bare α-quartz SiO2(0001), closed by siloxane bridges, band of the C-H stretch of CH3 bonded to N (one mode per cell) at the reacting site after the step SiMe3(NMe2) → SiMe3* + NMe2*, 1.4 nm² cell by DFT (PBEsol) (remark: not checked against measurements; the product may have lower forms) => out-of-plane IR intensity per cell 0.0 km/mol
amorphous Si3N4 surface carrying 4.3 × 10¹⁴ NH2/cm² and 4.3 × 10¹⁴ NH/cm², band of the Si-N stretch of NH2 bonded to Si (mixed with the motion of the slab's own bonds; 6 modes per cell), 1.2 nm² cell by rev-vdW-DF2 (remark: not checked against measurements; one small patch, and a learned potential made the glass) => out-of-plane IR intensity per cell 130 km/mol